First-principles data

Formula  Space group  System  Functional  Remark  Result
thiophene adsorbed on α-quartz SiO2(0001) with 9.7 geminal silanols per nm²  -  adsorbed as the whole molecule, 0.70 per square nanometre  r2SCAN+rVV10  this method missed its lab check  adsorption energy (negative if bound) -0.38 eV
a-Al2O3 with a surface OH coverage of 7.2 per nm²  -  GaCl3 adsorbed on a full inhibitor layer of (dimethylamino)trimethylsilane (bound by SiMe3(NMe2) + H* → SiC3H9* + C2H7N; 2.7 per nm²), less one molecule per cell,, supercell area of 1.11 nm²  optB88-vdW//r2SCAN+rVV10  not checked against measurements; one patch of a glass that a learned potential made; the slab has a lower form  molecular adsorption energy (negative if bound) -2.17 eV
the reaction Ru(tmm)(CO)3* → Ru(CH2C(CH)CH2)(CO)3* + H* on Ru(0001) precovered with 7.5 H per nm²  -  1.59 nm² cell, tmm: trimethylenemethane  harmonic transition-state theory on optB88-vdW//rev-vdW-DF2  the same calculation in rev-vdW-DF2 missed its lab check on clean surfaces' barriers; an adsorbed state may be short-lived; may be too fast, as any rise to the separated fragments isn't counted  log10 of the forward rate constant in s⁻¹ (200 °C) 10.8; log10 of the forward rate constant in s⁻¹ (300 °C) 11.2; log10 of the forward rate constant in s⁻¹ (400 °C) 11.6
β-Si3N4(0001) with 6.0 OH/nm² and 6.0 NH/nm²  -  reaction O-H* + HfCp(NMe2)3 → O-Hf(C5H5)(NMe2)2* + HNMe2 (HfCp(NMe2)3 = (cyclopentadienyl)tris(dimethylamido)hafnium), 1.50 nm² surface unit cell, gas-phase pressure of 10 Pa  transition-state theory on rev-vdW-DF2//r2SCAN+rVV10  this method missed its lab check on sticking probabilities; an upper limit; no saddle was found; the slab has a lower form  log10 of the reaction probability per collision (250 °C) 0.0
a-InGaZnO4 at a low density of 5.53 g/cm³  -  O atom (bonded to 2 Ga and 1 Zn; 2.67 Å from the defect) at an O vacancy holding one H (charge -1; as H on metal; the missing O was bonded to 1 Ga and 2 Zn; nearest metals Ga at 1.6 Å, Zn at 2.4 Å, Zn at 2.8 Å, Zn at 3.3 Å and Ga at 3.3 Å)  DFT (r2SCAN)  such values missed their lab check; a learned potential made the glass; metals trap two of the electrons, and in HSE06 such forms are almost never as stable as charge +1  quadrupole coupling C_Q of ¹⁷O 4.92 MHz; field-gradient asymmetry η 0.22
Si  Fd-3m  ordered alloy with Se on 1 of 16 Si sites, neutral Si15Se cell of symmetry F-43m, in shear on (111) along [11-2], other stresses relaxed  DFT (r2SCAN)  -  volume change (at 21% shear strain) -1.7 %; volume change (at 24.5% shear strain) -2.3 %; volume change (at 28% shear strain) -3.0 %; volume change (at 31.5% shear strain) -3.7 %; volume change (at 35% shear strain) -4.5 %; volume change (at 36.8% shear strain) -4.9 %
CH2CHCH* ⟶ CHCHCH* + H* at the Si-terminated (011) facet of PtSi (lattice constants b < a < c)  -  -  rev-vdW-DF2  the barrier may be too low, as DFT didn't follow the whole path  C-H distance in the transition state (breaking bond) 1.92 Å; magnitude of the transition state's imaginary frequency (rigid slab) 370 cm-1; net Bader charge on the adsorbate in the transition state -1.48 e; zero-point correction to the forward barrier -0.17 eV
interstitial H in amorphous Ga-Zn oxide (Ga:Zn = 1:5)  -  150-atom sample no. 6, Fermi level at the conduction band minimum, against ½H2  hybrid DFT (HSE06)  a learned potential made the glass; not checked against measurements  formation energy at the most stable site (charge -1, counting only the hydride at -1) 0.67 eV
an O dangling bond (backed by one Si) with added H near the interface of SiO2 on Si(110)  -  5.8 Å into the amorphous SiO2 from interface 1  DFT (r2SCAN)  one site in one model; shallow levels aren't counted; a lower structure may be missing  stable charge across the gap of Si 0.00 e
bare Ru(0001) surface relative to amorphous Ta2O5 with 4.7 OH nm⁻²  -  initial uptake of (ethylcyclopentadienyl)(pyrrolyl)ruthenium with no inhibitor, under 10 Pa of precursor  transition-state theory on optB88-vdW//r2SCAN+rVV10 (no better than guessing on published processes)  r2SCAN+rVV10 missed its lab check on sticking probabilities; first steps on ideal surfaces, not a film's selectivity; one patch of a glass that a learned potential made; the slab has a lower form; this approach missed its lab check on selectivity; uptake on Ru(0001) may be too high; uptake on Ta2O5 may be too high  log10 of the uptake rate on Ru(0001) over that on Ta2O5 (150 °C) 0.0; log10 of the uptake rate on Ru(0001) over that on Ta2O5 (250 °C) 0.0; log10 of the uptake rate on Ru(0001) over that on Ta2O5 (350 °C) 0.2
Co(0001) (clean surface)  -  ordered monolayer of the thiol C2H6S (R-SH → RS* + ½ H2, R = ethyl), 1-molecule cell, 3.81 molecules/nm²  r2SCAN+rVV10 on rev-vdW-DF2 geometries  this kind of calculation missed its lab check; such changes were mostly too negative  change in work function on coating -2.02 eV
CoSi2  No. 225  substrate-free layer, 1.23 nm thick, parallel to the (111) plane, 12 atomic layers thick, terminated on each side by Si 0.77 Å above the next Co plane before relaxation, ordered top-side N adsorption at 8.2×10¹⁴ atoms/cm²  RPBE on rescaled r2SCAN geometries  this method missed its lab check on elements' work functions  work function (mean of the top and bottom faces) 5.21 eV
Mo(110) surface, no adsorbates or surface termination groups  -  reaction CoCp(CO)2 → Co(C5H5)(CO)* + CO* (dissociative adsorption), surface supercell of 1.12 nm²  r2SCAN+rVV10  -  Co-C distance at the transition state (a bond that the reaction breaks) 2.31 Å; lower bound on the transition state's imaginary frequency 137 cm-1
gaseous Ir(Me-amd)(cod)  -  name: (1,5-cyclooctadiene)(N,N'-dimethylacetamidinato)iridium  ωB97M-V//ωB97X-D3(BJ)  more diffuse functions might bind the anion more; the ion is at best metastable  C 2p share of the extra electron's orbital in the relaxed anion 48 %; N 2p share of the extra electron's orbital in the relaxed anion 15 %; H 1s share of the extra electron's orbital in the relaxed anion 10 %; Ir 5d share of the extra electron's orbital in the relaxed anion 5 %; C 2s share of the extra electron's orbital in the relaxed anion 4 %; share of the extra electron's orbital in the relaxed anion that lies outside the free atoms' occupied shells 17 %
ZnO  -  antimony substitutional on zinc, q = +1, defect density 1×10²⁰ cm⁻³, without phonon-carrier scattering  HSE06 (partly with r2SCAN force constants) + T-matrix and Boltzmann transport  the same calculation in r2SCAN missed its lab check on dopants that give free carriers; the defect's scattering is probably a little low  lattice thermal conductivity at 300 K (perpendicular to c) 22.4 W/(m K); lattice thermal conductivity at 300 K (along c) 23.8 W/(m K)
gas-phase silylation Cu(iPr-amd) + SiH4 → Cu(SiH3) + HiPr-amd  -  HiPr-amd: N,N'-diisopropylacetamidine, iPr-amd: N,N'-diisopropylacetamidinate  ωB97X-D3(BJ)  -  activation entropy at 298 K and 1 bar (from separated reactants, singlet path) -155.3 J/(mol K); zero-point contribution to the activation enthalpy (from separated reactants, singlet path) -0.4 kJ/mol